Calculated properties

r2SCAN predicts that a dilute Pt solute in orthorhombic Au4 La2 Rh3 [Fmmm] (remark: it replaces Rh) has an enthalpy of solution at saturation of -0.04 eV and a solute relaxation volume of 1.2 Å³ per solute atom.

r2SCAN predicts that a dilute Cu solute in HfTiN2 [P4/mmm] (remark: it replaces Ti) has an enthalpy of solution at saturation of 1.39 eV and a solute relaxation volume of 1.0 Å³ per solute atom.